GGA-PBEsol predicts that the tetragonal Mg2LaSnGe (100) surface [I4mm] (11.0 Å slab) has an E_vac − E_F of 3.74 eV.
HSE predicts that an arsenic atom occupying a platinum lattice site (AsPt) in A15 Mo3Pt (x_As = 6.25%) has a density of states within about 0.4 eV of the Fermi energy of 0.748 states/eV per atom.
r²SCAN gives the monoclinic AcHO2 (100) surface [P2_1/m] (8.7 Å slab) a surface formation energy of 0.55 J m-2.
r²SCAN+D3(BJ) predicts that a 2D form of orthorhombic Mg3Sn5O8 [Cmm2] (1 ML) has a calculated E_gap of 2.39 eV.
GGA-PBEsol predicts that triclinic Co3NiPt4Se16 [P1] (remark: doubtful: it includes the strain energy of another functional's geometry) has an enthalpy of mixing ΔH_mix from the P1 end members CoPtSe4 and NiPtSe4 of -4.292 meV/atom.
GGA-PBEsol gives hexagonal Zr6CoSn2 [P-62m] a density of states within about 0.4 eV of the Fermi energy of 1.046 states/eV per atom.
r²SCAN+rVV10 gives MnSbTe [P3m1] a heat of formation of -0.17 eV/atom.
WC predicts that a lithium atom occupying a gold lattice site (LiAu) (site 2 of 3) in orthorhombic Pd2Au5Zn [Pbam] (x_Li = 5%) has a density of states within about 0.4 eV of the Fermi energy of 0.272 states/eV per atom.
MACE-MPA-0+D3(BJ) (machine-learned potential) gives Ga substituting for In in Bi3InSe6 [Cmc21] (1 in 4) a substitutional energy of -0.21 eV.
M05 gives tetragonal BaSrTiS4 [I4mm] a calculated E_gap of 1.35 eV.
r²SCAN predicts that tetragonal MgMnAu2 [P4/mmm] has a bulk modulus of 106 GPa.
rVV10 gives monoclinic ZrSnS4 [Cm] (remark: without LO-TO splitting) an ω_max(Γ) of 326 1/cm.
r²SCAN predicts that the monoclinic La5YSb6 (010) surface [C2/m] (20.4 Å slab) has a mean NN distance of 3.190 angstrom, a film thickness measured between the outermost atomic centers of 18.40 angstrom and a shortest interatomic distance d_min of 3.124 angstrom.
PET-OMat-S+D3(BJ) (machine-learned potential) predicts that a 2D form of trigonal Nb3TeI7 [P3m1] (3-layer stack) has a cleavage energy E_cl of 0.34 J m-2.
r²SCAN gives the (110) surface of AgSnSb [F-43m] (9.5 Å film) a surface formation energy of 0.45 J m-2.
r²SCAN predicts that Mg2La3Cd [Amm2] has a density of states within about 0.4 eV of the Fermi energy of 0.939 states/eV per atom.
LDA gives an antimony atom occupying a germanium lattice site (SbGe) in monoclinic KGeH3 [P2_1/m] (substitution level 1/6) (remark: doubtful: it includes the strain energy of another functional's geometry) a substitutional energy of 1.94 eV.
PET-OMat-S (machine-learned potential) predicts that the hexagonal MgScPt (10-10) surface [P-62m] (6.1 Å slab) has a surface formation energy of 1.17 J m-2.
r²SCAN+SOC predicts that the trigonal RuCu2Al6 (10-11) surface [P-3m1] (9.9 Å slab) (remark: doubtful: it includes the strain energy of another functional's geometry) has a surface formation energy of 1.63 J m-2.
LDA predicts that orthorhombic CaZn2AlSn [F222] has a calculated E_gap of 0.00 eV.
HSE12s gives the (100) surface of BaCaCdPAs [Cmc21] (8.7 Å film) a calculated E_gap of 1.24 eV.
r²SCAN gives MoFe3Co [P1] (remark: doubtful: the cell and its end members may not have kept one structure) an enthalpy of mixing ΔH_mix from the I4/m end members MoFe4 and MoCo4 of -41.47 meV/atom.
PET-OMat-S+D3(BJ) (machine-learned potential) predicts that rhombohedral KInSbH [R3m] has a bulk modulus of 23 GPa.
GGA-PBEsol predicts that AgFeRh4AlGa [I-4m2] has a total magnetic moment per atom of 0.56 Bohr magnetons per atom.